First-principles data

Crystal	Space group	Theory	Width of hyperbolic range [eV]	Mean interband ε2 from 800 to 2500 nm
monoclinic SrMg3In9	C2/m, #12	r2SCAN	0.00	72
hexagonal Hg	P6/mmm, #191	r2SCAN	0.16	13
Ti2Pd3Ag	P4/mmm	r2SCAN	0.00	40
hexagonal YAu2Al	P63/mmc, #194	r2SCAN	0.00	35
tetragonal In4SnBi4	I4/m, #87	r²SCAN+rVV10	0.00	80
orthorhombic Mg2Ir2B	Cmmm, #65	r2SCAN	0.47	14
tetragonal WPt2	I4/mmm, #139	r2SCAN	0.00	57
tetragonal Mg3NbPt12	P4/mmm, #123	r2SCAN	0.00	43
tetragonal YZnGa5	P4/mmm, #123	r2SCAN	0.00	65
tetragonal SrCaLa2Ni	P4/mmm, #123	r2SCAN	0.00	31
hexagonal TmNi4B	P6/mmm, #191	r2SCAN	0.00	46
tetragonal Y5Au4Zn	P4/mmm, #123	r2SCAN	0.00	33